Calculations on GB diffusion of Cd in fcc Cu, Σ9 (221)[1-10] symmetric tilt boundary with RPBE (remark: the same calculation in r2SCAN missed its lab check) yield an Em of the Cd–vacancy complex on Cu sites, ∥ [1-10] of 0.70 eV, an Em of the Cd–vacancy complex on Cu sites, ∥ [11-4] of 1.13 eV and a barrier to cadmium migration by an interstitial or interstitialcy mechanism along [1-10] of 0.46 eV.